Computed values

[r²SCAN] monoclinic FeTeSe in P2/m, #10: formation energy = -0.16 eV per atom
[r²SCAN] monoclinic Na₉GdSi₄S₁₂ in C2, #5: electrons per atom (filled shells, Gd 5d) = 1.7, electrons per atom (filled shells, Gd 4f) = 7.1, band centre from the valence band top (filled shells, Gd 4f) = -4.74 eV, electrons per atom (filled shells, Si 3p) = 2.3, electrons per atom (filled shells, S 3p) = 4.9, band centre from the valence band top (filled shells, S 3p) = -1.99 eV
[r²SCAN] rhombohedral Ta₂CAs in R3m, #160: mean interband ε2 from 800 to 2500 nm = 21
[r²SCAN] monoclinic SrY₂Si₂S₈ in Cc, #9: bulk modulus = 45 GPa